Compound & System & Method & Remark & Core-level Ru 3d5/2 binding-energy shift (relative to the substrate's own line) [eV] \\
\hline
bare, unpassivated (110) RuAl & surface Ru atom (bonded to 6 Al and 4 Ru, and to O of the adsorbate; 0.1 Å above the adsorbate-free surface's top heavy atom) beside reacted MoO2Cl2 (split into Cl2MoO (on Al and Ru) and O (on Al and Ru)), coverage 1.00 per nm² & PBEsol ΔSCF on r2SCAN+rVV10 geometries & its lab check passed, but had no case like this; other products may be lower & 0.05 \\